DFT results

Ca2Cu2HfS5 (#12) by DFT-HSE06 => calculated Eg (direct) 1.22 eV